Calculated properties

Calculations on ZnPbSe2 in P4mm with DFT-r2SCAN yield a formation energy of -0.40 eV/atom. Calculations on Sn2Pb2CGe3 in R3m, No. 160 with SCAN (remark: doubtful: it includes the strain energy of another functional's geometry) yield a formation energy of 0.50 eV/atom. With SevenNet-0 (machine-learned potential), we obtain for PbZn4S5 in R3m, No. 160 a formation energy of -0.70 eV/atom. Calculations on TiNiAl in Amm2, No. 38 with DFT-PBE (remark: doubtful: it includes the strain energy of another functional's geometry) yield a formation energy of -0.47 eV/atom. With PBEsol+SOC, we obtain for ordered TaSe0.5S0.5 in P-6m2, No. 187 (remark: doubtful: it includes the strain energy of another functional's geometry) a formation energy of -0.62 eV/atom. With DFT (LDA), we obtain for NaTi3Se6 in P-3m1, No. 164 a formation energy of -1.24 eV/atom. With DFT-PBEsol, we obtain for Mg2CrSO8 in Amm2, No. 38 a formation energy of -2.14 eV/atom. Calculations on Na3Fe3PdO8 in R-3m, No. 166 with DFT-PBEsol (remark: not the ground state; doubtful: the cells may be in different spin or electronic states, so their differences needn't come from the stated change) yield a formation energy of -1.24 eV/atom. With DFT (LDA), we obtain for VHfTaS6 in P3m1, No. 156 (remark: doubtful: it includes the strain energy of another functional's geometry) a formation energy of -1.26 eV/atom. Calculations on Cr2CoGa in Fm-3m with optB86b-vdW yield a formation energy of 0.19 eV/atom. With SevenNet-0 (machine-learned potential), we obtain for SrAgOF in P4/nmm, No. 129 a formation energy of -1.99 eV/atom. Calculations on AgPt3B in P6/mmm, No. 191 with DFT-PBEsol yield a formation energy of -0.19 eV/atom. With MACE-MPA-0 (machine-learned potential), we obtain for HfCu in Pm-3m, No. 221 a formation energy of -0.10 eV/atom. With PBE+D3(BJ), we obtain for NbReS2Se2 in P3m1, No. 156 a formation energy of -0.65 eV/atom. With r2SCAN+rVV10, we obtain for CaNaO2 in P4/mmm (remark: doubtful: it includes the strain energy of another functional's geometry) a formation energy of -2.03 eV/atom. With r2SCAN+D3(BJ), we obtain for ordered GaTe0.5Se0.5 in R3m, No. 160 (remark: doubtful: it includes the strain energy of another functional's geometry) a formation energy of -0.52 eV/atom. Calculations on SrCaO2 in P4/mmm with DFT-PBEsol yield a formation energy of -2.90 eV/atom. With DFT-PBE, we obtain for Li2Sn5 in P4/mbm, No. 127 (remark: doubtful: it includes the strain energy of another functional's geometry) a formation energy of -0.19 eV/atom. With DFT-PBEsol, we obtain for HgZnTe2 in R-3m a formation energy of -0.11 eV/atom. With LAK, we obtain for mawbyite (H2PbFe2As2O10) (remark: doubtful: it includes the strain energy of another functional's geometry) a formation energy of -1.55 eV/atom. With PET-OMat-S+D3(BJ) (machine-learned potential), we obtain for BiSb3Te6 in R-3m, No. 166 a formation energy of -0.15 eV/atom. With DFT-PBEsol, we obtain for Ba2RuSnO6 in P4/mmm a formation energy of -2.06 eV/atom. Calculations on Gd2Tl2SbBi3 in P6/mmm, No. 191 with PBE+U yield a formation energy of -0.29 eV/atom. Calculations on Bi2RuFeO6 in R3, No. 146 with revTPSS (remark: doubtful: it includes the strain energy of another functional's geometry) yield a formation energy of -1.08 eV/atom. Calculations on Ir2Co5Ni in C2/m, No. 12 with DFT-PBE (remark: doubtful: it includes the strain energy of another functional's geometry) yield a formation energy of 0.05 eV/atom. With DFT-PBEsol, we obtain for SbGa3AlP5 in R3m, No. 160 a formation energy of -0.21 eV/atom. Calculations on LiOsCa2O6 in Fm-3m with DFT-r2SCAN yield a formation energy of -2.14 eV/atom. With DFT-PBEsol, we obtain for ScSn2BiO6 in P4/mmm, No. 123 a formation energy of -1.48 eV/atom. With RPBE, we obtain for SbTaF8 in Cmmm, No. 65 (remark: doubtful: it includes the strain energy of another functional's geometry) a formation energy of -2.57 eV/atom. With DFT-r2SCAN, we obtain for ordered Hf0.25Ti0.75O2 in Cm, No. 8 (remark: doubtful: it includes the strain energy of another functional's geometry) a formation energy of -3.45 eV/atom. Calculations on NbZr2CN2 in Immm, No. 71 with PET-OMat-S (machine-learned potential) yield a formation energy of -1.32 eV/atom. With DFT-PBE, we obtain for Al5GaP6 in P31m, No. 157 a formation energy of -0.60 eV/atom.